{"formula": "USr3S6", "sg": "R-3c, #167", "xc": "r²SCAN+rVV10", "vibrational free energy (50 K) [meV/atom]": 31, "vibrational free energy (100 K) [meV/atom]": 27, "vibrational free energy (200 K) [meV/atom]": 7, "vibrational free energy (298 K) [meV/atom]": -24, "vibrational free energy (600 K) [meV/atom]": -160, "vibrational free energy (1000 K) [meV/atom]": -401}
{"formula": "Ba3Sc4O9", "sg": "R-3", "xc": "r²SCAN", "vibrational free energy (50 K) [meV/atom]": 55, "vibrational free energy (100 K) [meV/atom]": 53, "vibrational free energy (200 K) [meV/atom]": 42, "vibrational free energy (298 K) [meV/atom]": 22, "vibrational free energy (600 K) [meV/atom]": -77, "vibrational free energy (1000 K) [meV/atom]": -265}
{"formula": "K2HgO2", "sg": "I4/mmm", "xc": "r²SCAN", "vibrational free energy (50 K) [meV/atom]": 38, "vibrational free energy (100 K) [meV/atom]": 33, "vibrational free energy (200 K) [meV/atom]": 12, "vibrational free energy (298 K) [meV/atom]": -18, "vibrational free energy (600 K) [meV/atom]": -153, "vibrational free energy (1000 K) [meV/atom]": -390}
{"formula": "C18H16MnN5O4", "sg": "P-1, #2", "xc": "r²SCAN+rVV10", "vibrational free energy (50 K) [meV/atom]": 204, "vibrational free energy (100 K) [meV/atom]": 203, "vibrational free energy (200 K) [meV/atom]": 198, "vibrational free energy (298 K) [meV/atom]": 190, "vibrational free energy (600 K) [meV/atom]": 146, "vibrational free energy (1000 K) [meV/atom]": 51}
{"formula": "vanadium dioxide", "sg": "C2/c, #15", "xc": "r²SCAN+U", "vibrational free energy (50 K) [meV/atom]": 76, "vibrational free energy (100 K) [meV/atom]": 76, "vibrational free energy (200 K) [meV/atom]": 69, "vibrational free energy (298 K) [meV/atom]": 55, "vibrational free energy (600 K) [meV/atom]": -20, "vibrational free energy (1000 K) [meV/atom]": -174}
{"formula": "Sr3Si2As4", "sg": "C2/c, #15", "xc": "r²SCAN+rVV10", "vibrational free energy (50 K) [meV/atom]": 32, "vibrational free energy (100 K) [meV/atom]": 28, "vibrational free energy (200 K) [meV/atom]": 7, "vibrational free energy (298 K) [meV/atom]": -23, "vibrational free energy (600 K) [meV/atom]": -160, "vibrational free energy (1000 K) [meV/atom]": -401}
{"formula": "CsLiCrO4", "sg": "P21/c", "xc": "r²SCAN", "vibrational free energy (50 K) [meV/atom]": 68, "vibrational free energy (100 K) [meV/atom]": 64, "vibrational free energy (200 K) [meV/atom]": 49, "vibrational free energy (298 K) [meV/atom]": 26, "vibrational free energy (600 K) [meV/atom]": -80, "vibrational free energy (1000 K) [meV/atom]": -274}
{"formula": "zircon-type gadolinium vanadate", "xc": "r²SCAN", "vibrational free energy (50 K) [meV/atom]": 70, "vibrational free energy (100 K) [meV/atom]": 68, "vibrational free energy (200 K) [meV/atom]": 58, "vibrational free energy (298 K) [meV/atom]": 41, "vibrational free energy (600 K) [meV/atom]": -48, "vibrational free energy (1000 K) [meV/atom]": -221}
{"formula": "AuKO", "sg": "I4/mmm, #139", "xc": "r²SCAN", "vibrational free energy (50 K) [meV/atom]": 39, "vibrational free energy (100 K) [meV/atom]": 34, "vibrational free energy (200 K) [meV/atom]": 13, "vibrational free energy (298 K) [meV/atom]": -18, "vibrational free energy (600 K) [meV/atom]": -154, "vibrational free energy (1000 K) [meV/atom]": -391}
{"formula": "CaMgGeO4", "sg": "Pnma", "xc": "r²SCAN", "vibrational free energy (50 K) [meV/atom]": 70, "vibrational free energy (100 K) [meV/atom]": 69, "vibrational free energy (200 K) [meV/atom]": 62, "vibrational free energy (298 K) [meV/atom]": 48, "vibrational free energy (600 K) [meV/atom]": -32, "vibrational free energy (1000 K) [meV/atom]": -193}
{"formula": "GaSiTe3", "sg": "P-31m, #162", "xc": "r²SCAN+rVV10", "vibrational free energy (50 K) [meV/atom]": 26, "vibrational free energy (100 K) [meV/atom]": 20, "vibrational free energy (200 K) [meV/atom]": -6, "vibrational free energy (298 K) [meV/atom]": -43, "vibrational free energy (600 K) [meV/atom]": -199, "vibrational free energy (1000 K) [meV/atom]": -466}
{"formula": "NaErS2", "sg": "R-3m", "xc": "r²SCAN", "vibrational free energy (50 K) [meV/atom]": 33, "vibrational free energy (100 K) [meV/atom]": 30, "vibrational free energy (200 K) [meV/atom]": 13, "vibrational free energy (298 K) [meV/atom]": -15, "vibrational free energy (600 K) [meV/atom]": -143, "vibrational free energy (1000 K) [meV/atom]": -372}
{"formula": "tungsten pentafluoride", "sg": "C2/c, #15", "xc": "r²SCAN+U+rVV10", "vibrational free energy (50 K) [meV/atom]": 53, "vibrational free energy (100 K) [meV/atom]": 50, "vibrational free energy (200 K) [meV/atom]": 33, "vibrational free energy (298 K) [meV/atom]": 9, "vibrational free energy (600 K) [meV/atom]": -105, "vibrational free energy (1000 K) [meV/atom]": -313}
{"formula": "TaHfO3N", "sg": "P21, #4", "xc": "r²SCAN", "vibrational free energy (50 K) [meV/atom]": 73, "vibrational free energy (100 K) [meV/atom]": 72, "vibrational free energy (200 K) [meV/atom]": 64, "vibrational free energy (298 K) [meV/atom]": 49, "vibrational free energy (600 K) [meV/atom]": -31, "vibrational free energy (1000 K) [meV/atom]": -191}
{"formula": "Sc5Gd3O12", "sg": "Ia-3d, #230", "xc": "r²SCAN", "vibrational free energy (50 K) [meV/atom]": 62, "vibrational free energy (100 K) [meV/atom]": 61, "vibrational free energy (200 K) [meV/atom]": 51, "vibrational free energy (298 K) [meV/atom]": 34, "vibrational free energy (600 K) [meV/atom]": -57, "vibrational free energy (1000 K) [meV/atom]": -232}
{"formula": "MgCu2SiS4", "sg": "I-42m, #121", "xc": "r²SCAN", "vibrational free energy (50 K) [meV/atom]": 45, "vibrational free energy (100 K) [meV/atom]": 43, "vibrational free energy (200 K) [meV/atom]": 28, "vibrational free energy (298 K) [meV/atom]": 4, "vibrational free energy (600 K) [meV/atom]": -109, "vibrational free energy (1000 K) [meV/atom]": -316}
{"formula": "BiSbTe3", "sg": "P21/m", "xc": "r²SCAN+rVV10", "vibrational free energy (50 K) [meV/atom]": 13, "vibrational free energy (100 K) [meV/atom]": 3, "vibrational free energy (200 K) [meV/atom]": -32, "vibrational free energy (298 K) [meV/atom]": -79, "vibrational free energy (600 K) [meV/atom]": -268, "vibrational free energy (1000 K) [meV/atom]": -579}
{"formula": "dibarium trisilicate", "sg": "P21/c, #14", "xc": "r²SCAN", "vibrational free energy (50 K) [meV/atom]": 84, "vibrational free energy (100 K) [meV/atom]": 82, "vibrational free energy (200 K) [meV/atom]": 71, "vibrational free energy (298 K) [meV/atom]": 54, "vibrational free energy (600 K) [meV/atom]": -31, "vibrational free energy (1000 K) [meV/atom]": -195}
{"formula": "TbTlP2Se6", "sg": "P21, #4", "xc": "r²SCAN+rVV10", "vibrational free energy (50 K) [meV/atom]": 31, "vibrational free energy (100 K) [meV/atom]": 24, "vibrational free energy (200 K) [meV/atom]": 0.0, "vibrational free energy (298 K) [meV/atom]": -35, "vibrational free energy (600 K) [meV/atom]": -184, "vibrational free energy (1000 K) [meV/atom]": -440}
{"formula": "Y2VO8P", "sg": "I-4m2, #119", "xc": "r²SCAN", "vibrational free energy (50 K) [meV/atom]": 81, "vibrational free energy (100 K) [meV/atom]": 80, "vibrational free energy (200 K) [meV/atom]": 72, "vibrational free energy (298 K) [meV/atom]": 57, "vibrational free energy (600 K) [meV/atom]": -21, "vibrational free energy (1000 K) [meV/atom]": -178}
{"formula": "B2AsP", "sg": "P-4m2, #115", "xc": "r²SCAN", "vibrational free energy (50 K) [meV/atom]": 92, "vibrational free energy (100 K) [meV/atom]": 91, "vibrational free energy (200 K) [meV/atom]": 87, "vibrational free energy (298 K) [meV/atom]": 77, "vibrational free energy (600 K) [meV/atom]": 15, "vibrational free energy (1000 K) [meV/atom]": -118}
{"formula": "Tm2CuS2O14Te2", "sg": "P-1, #2", "xc": "r²SCAN", "vibrational free energy (50 K) [meV/atom]": 79, "vibrational free energy (100 K) [meV/atom]": 77, "vibrational free energy (200 K) [meV/atom]": 67, "vibrational free energy (298 K) [meV/atom]": 50, "vibrational free energy (600 K) [meV/atom]": -36, "vibrational free energy (1000 K) [meV/atom]": -203}
{"formula": "GaBa4SbO8", "sg": "Cmmm, #65", "xc": "r²SCAN", "vibrational free energy (50 K) [meV/atom]": 51, "vibrational free energy (100 K) [meV/atom]": 48, "vibrational free energy (200 K) [meV/atom]": 35, "vibrational free energy (298 K) [meV/atom]": 12, "vibrational free energy (600 K) [meV/atom]": -95, "vibrational free energy (1000 K) [meV/atom]": -294}
{"formula": "beta-copper iodide", "sg": "P-3m1, #164", "xc": "r²SCAN+rVV10", "vibrational free energy (50 K) [meV/atom]": 16, "vibrational free energy (100 K) [meV/atom]": 7, "vibrational free energy (200 K) [meV/atom]": -25, "vibrational free energy (298 K) [meV/atom]": -68, "vibrational free energy (600 K) [meV/atom]": -247, "vibrational free energy (1000 K) [meV/atom]": -545}
{"formula": "RuBi2AgO8", "sg": "Cmmm, #65", "xc": "r²SCAN", "vibrational free energy (50 K) [meV/atom]": 55, "vibrational free energy (100 K) [meV/atom]": 53, "vibrational free energy (200 K) [meV/atom]": 42, "vibrational free energy (298 K) [meV/atom]": 22, "vibrational free energy (600 K) [meV/atom]": -77, "vibrational free energy (1000 K) [meV/atom]": -265}
{"formula": "In2ZnSe2S2", "sg": "P1, #1", "xc": "r²SCAN+rVV10", "vibrational free energy (50 K) [meV/atom]": 31, "vibrational free energy (100 K) [meV/atom]": 26, "vibrational free energy (200 K) [meV/atom]": 5, "vibrational free energy (298 K) [meV/atom]": -27, "vibrational free energy (600 K) [meV/atom]": -166, "vibrational free energy (1000 K) [meV/atom]": -411}
{"formula": "Cu2CaSr3O6", "sg": "Cm, #8", "xc": "r²SCAN", "vibrational free energy (50 K) [meV/atom]": 50, "vibrational free energy (100 K) [meV/atom]": 49, "vibrational free energy (200 K) [meV/atom]": 38, "vibrational free energy (298 K) [meV/atom]": 18, "vibrational free energy (600 K) [meV/atom]": -83, "vibrational free energy (1000 K) [meV/atom]": -274}
{"formula": "VCsOF3", "sg": "Pbam, #55", "xc": "r²SCAN+U", "vibrational free energy (50 K) [meV/atom]": 51, "vibrational free energy (100 K) [meV/atom]": 47, "vibrational free energy (200 K) [meV/atom]": 31, "vibrational free energy (298 K) [meV/atom]": 5, "vibrational free energy (600 K) [meV/atom]": -111, "vibrational free energy (1000 K) [meV/atom]": -323}
{"formula": "rhombohedral yttrium oxyfluoride", "sg": "R-3m, #166", "xc": "r²SCAN", "vibrational free energy (50 K) [meV/atom]": 56, "vibrational free energy (100 K) [meV/atom]": 55, "vibrational free energy (200 K) [meV/atom]": 46, "vibrational free energy (298 K) [meV/atom]": 28, "vibrational free energy (600 K) [meV/atom]": -64, "vibrational free energy (1000 K) [meV/atom]": -242}
{"formula": "BaSi2O5", "sg": "C2/c", "xc": "r²SCAN", "vibrational free energy (50 K) [meV/atom]": 88, "vibrational free energy (100 K) [meV/atom]": 86, "vibrational free energy (200 K) [meV/atom]": 76, "vibrational free energy (298 K) [meV/atom]": 59, "vibrational free energy (600 K) [meV/atom]": -23, "vibrational free energy (1000 K) [meV/atom]": -183}
{"formula": "strontium metaborate", "sg": "Pbcn, #60", "xc": "r²SCAN", "vibrational free energy (50 K) [meV/atom]": 107, "vibrational free energy (100 K) [meV/atom]": 105, "vibrational free energy (200 K) [meV/atom]": 97, "vibrational free energy (298 K) [meV/atom]": 82, "vibrational free energy (600 K) [meV/atom]": 10, "vibrational free energy (1000 K) [meV/atom]": -136}
{"formula": "C14 Laves phase Au2K", "sg": "P63/mmc, #194", "xc": "r²SCAN", "vibrational free energy (50 K) [meV/atom]": 16, "vibrational free energy (100 K) [meV/atom]": 7, "vibrational free energy (200 K) [meV/atom]": -25, "vibrational free energy (298 K) [meV/atom]": -69, "vibrational free energy (600 K) [meV/atom]": -248, "vibrational free energy (1000 K) [meV/atom]": -545}